Calculated properties

HISS gives the (11-20) surface of InGa3P3As [R3m] (4.0 Å film) a calculated minimum vertical band gap of 2.842 eV. r²SCAN gives ordered Sn₂CdTe₂.₅S₀.₅ [Cmmm] a formation enthalpy of -0.32 eV atom⁻¹. PET-OMat-S (machine-learned potential) gives a neutral Au vacancy (V_Au) (site 4 of 5) in Au₅Ag₂In₆Sb₂ [P1] (30-atom cell, from the pure elements) an energy of formation of 0.64 eV. HSE predicts that the (110) surface of Cs5HBr4 [I4/mmm] (10.7 Å film) has a calculated minimum vertical band gap of 3.576 eV. r²SCAN gives the (101̄0) surface of Ba₂SrSb₂ [P3̄m1] (9.9 Å film) a surface energy per unit area of 0.75 J/m^2. LDA+SOC predicts that a neutral Ir vacancy (V_Ir) in HfIr₂Zn [Fm3̄m] (32-atom cell) has a DOS within ~0.4 eV of EF of 0.270 states/eV per atom. r²SCAN gives Ti₂Nb₂C₃ [P1̄] a DOS within ~0.4 eV of EF of 0.377 states/eV per atom. MACE-MPA-0 (machine-learned potential) gives a neutral Mg vacancy (V_Mg) (site 5 of 5) in CaMg₁₄Hf [P4/mmm] (32-atom cell, from the pure elements) an energy of formation of 0.97 eV. N12 predicts that the (101) surface of Ti₄Rh₅Al [P4/mmm] (11.5 Å film) has a DOS within ~0.2 eV of EF of 0.857 states/eV per atom. GGA-PBEsol gives a (001) thin film of Cr₂TeO₆ (about 9 Å thick) an IP of 6.39 eV. DD-PBE0 gives an As-for-Se substitution (As_Se) in La₂OSeF₂ [R3̄m] (1 in 6) a net μ_spin per cell of 1 μ_B. r²SCAN gives V₆Ga₂CN [C2/m] a formation enthalpy of -0.65 eV atom⁻¹. MACE-MPA-0 (machine-learned potential) predicts that the (010) surface of ordered AlP₀.₈As₀.₂ [Cm] (5.8 Å film) has a surface energy per unit area of 0.80 J/m^2. r²SCAN+D3(BJ) predicts that the (010) surface of ordered Mg₀.₅Cd₀.₅O [Pmmn] (6.7 Å film) has a surface energy per unit area of 1.03 J/m^2. GGA-PBEsol predicts that an O-for-N substitution (O_N) (site 2 of 4) in ZrTi₂N₃ [P3̄m1] (1 in 24) has a DOS within ~0.4 eV of EF of 0.380 states/eV per atom. PET-OMAD-S (machine-learned potential) predicts that Ag₂CdBr₄ [Fmm2] has a volume per atom of 31.0 Å³/atom. GGA-PBEsol gives VPdAu [C2/c] a DOS within ~0.4 eV of EF of 0.796 states/eV per atom. r²SCAN gives a Ga-for-Ta substitution (Ga_Ta) in rock-salt tantalum(IV) carbide (1 in 27) a lattice constant a of 4.460 Å, a mean dopant–neighbour distance over the 6 closest atoms of 2.211 Å and a relative change in volume per atom of -0.125 %. GGA-PBEsol gives the (001) surface of LiCaSb [Pnma] (16.4 Å film) an IP of 2.68 eV. DFT-LDA predicts that a neutral Sn self-interstitial (Snᵢ) in Pb₃SnS₄ [R3̄m] (32-atom cell) has a net μ_spin per cell of 0.000 μ_B and a maximum local spin moment of 0.000 μ_B. r²SCAN+rVV10 gives the (001) surface of FeTeO₃F [P2₁/c] (18.5 Å film) (remark: not the ground state) an electron affinity χ of 4.93 eV. r²SCAN+rVV10 gives the (010) surface of dicalcium manganate (Ca₂MnO₄) [Pbam] (9.2 Å film) a maximum local spin moment of 2.667 μ_B. r²SCAN predicts that a Hg-for-Au substitution (Hg_Au) in KAuSe [Cmcm] (1 in 8) has a substitution energy of 1.08 eV. r²SCAN predicts that a neutral Ag vacancy (V_Ag) (site 4 of 7) in AuAg₁₂Sn₃ [Amm2] (32-atom cell) has a DOS within ~0.4 eV of EF of 0.285 states/eV per atom. PET-OMat-S (machine-learned potential) predicts that CuCdGaS₃ [Cm] has a formation enthalpy of -0.58 eV atom⁻¹. GGA-PBEsol predicts that a Ni-for-Pt substitution (Ni_Pt) in ZrPtIn [F4̄3m] (1 in 8) (remark: doubtful: the average over energy may be far from the value at the Fermi level itself, and can even change the other way) has a DOS within ~0.4 eV of EF of 1.191 states/eV per atom. BEEF-vdW predicts that MgCdRh8Zn4Ge2 [I4/mmm] has a DOS within ~0.4 eV of EF of 0.352 states/eV per atom. r²SCAN predicts that MnFe₂ZnN [P4/mmm] has a DOS within ~0.4 eV of EF of 0.506 states/eV per atom, a spin polarisation of the electronic states near the Fermi level of -64.81 %, a polycrystalline shear modulus in the Voigt-Reuss-Hill approximation of 61.53 GPa, a Young's modulus (Voigt–Reuss–Hill average) of 165.1 GPa, a stiffness matrix element C11 of 327.1 GPa and a stiffness matrix element C12 of 151.4 GPa. GGA-PBEsol gives Ca₂Ni₄InSb₃ [C222] a DOS within ~0.4 eV of EF of 0.548 states/eV per atom. r²SCAN predicts that a neutral Cd vacancy (V_Cd) in LaPdCd [P31m] (27-atom cell) has an average outward displacement of the defect's nearest neighbors of 0.001 Å and a maximum atomic displacement in the host lattice of 0.136 Å. MACE-MPA-0 (machine-learned potential) gives CaPb₃Ag₄Bi₄ [Cm] a formation enthalpy of -0.11 eV atom⁻¹. HSE gives the (112̄0) surface of TiPt₂Al₄ [R3̄m] (10.7 Å film) (remark: doubtful: it includes the strain energy of another functional's geometry) a surface energy per unit area of 1.65 J/m^2.